Computed values

r²SCAN gives an In atom (bonded to 6 O; 3.62 Å from the defect) at an O vacancy holding two H (charge 0; as two H on metals; the missing O was bonded to 1 In and 2 Ga; nearest metals Ga at 2.0 Å, Ga at 2.1 Å, In at 2.4 Å, In at 2.9 Å and Ga at 3.6 Å) in amorphous oxide of In and Ga in the atomic ratio 2:1 (remark: not checked against measurements; a learned potential made the glass; with the core hole its sign may differ) an initial-state In 1s binding-energy shift (relative to its element's mean in the defect-free film) of 0.50 eV and an initial-state In 1s binding-energy shift (relative to the same atom without the defect) of -0.09 eV. r²SCAN predicts that an In atom (bonded to 5 O; 2.77 Å from the defect) at an O vacancy holding two H (charge +2; as one H on metal and a hydroxyl; the missing O was bonded to 4 In; nearest metals In at 2.1 Å, In at 2.1 Å, In at 2.4 Å, In at 2.6 Å and In at 3.5 Å) in amorphous In2O3 (remark: not checked against measurements; a learned potential made the glass; without the cell's charged background, about 0.2 eV higher per unit of positive charge; with the core hole its sign may differ) has an initial-state In 1s binding-energy shift (relative to its element's mean in the defect-free film) of 0.81 eV and an initial-state In 1s binding-energy shift (relative to the same atom without the defect) of 0.46 eV.